DFT results

compound & space group & case & theory & remark & areal ballistic conductance for transport normal to the (001) plane [×10¹⁵ S/m²] & areal ballistic conductance for transport normal to the (100) plane [×10¹⁵ S/m²] & areal ballistic conductance for transport normal to the (110) plane [×10¹⁵ S/m²] & areal ballistic conductance for transport normal to the (101) plane [×10¹⁵ S/m²] & areal ballistic conductance for transport normal to the (111) plane [×10¹⁵ S/m²] \\
\hline
tetragonal intermetallic Zr₂Au & I4/mmm & relaxed using the r2SCAN functional & PBEsol & the lattice has imaginary phonons at 295 K in one or more functionals & 0.425 & 0.416 & 0.395 & 0.414 & 0.401 \\